{"formula": "monoclinic IrAuS4", "sg": "P2/m, #10", "xc": "ωB97X", "calculated E_g [eV]": 5.53}